Formula	Theory	F-Si separation at the saddle point for the dissociating bond [Å]	TS imaginary mode frequency with a frozen slab (absolute value) [cm^-1]	Bader charge on the adsorbate in the transition state (net) [e]	Change in forward activation energy on including zero-point energy [eV]
the reaction SiFI* → SiI* + F* on Si-terminated hexagonal MoSi2(10-11)	rev-vdW-DF2	1.87	76	-0.50	-0.02
the reaction SiCl3F* → SiCl3* + F* on Si-terminated Mo5Si3(110)	rev-vdW-DF2	1.71	75	-0.35	-0.03